Calculated properties

According to PBEsol, Mg₆ZnO₇ [C2/m] (+0.5% biaxial strain in the (100) plane) has an average volume per atom of 9.5 Å^3/atom.

At the PBE level, VAl₃O₆ [R3] (-2% biaxial strain in the (0001) plane) (remark: doubtful) shows a strain energy Es of 11.92 meV per atom.

According to LDA, TiV₂NbO₈ [Cmm2] has a net magnetic moment μ of 0.25 μ_B/atom.

According to PBE+D3(BJ), WTiMo₂Te₈ [Pm] (+4.5% biaxial strain in the (010) plane) has a longest Ti bond length in the first coordination shell of 2.999 angstrom and a strain along the (010) plane normal of -3.108 %.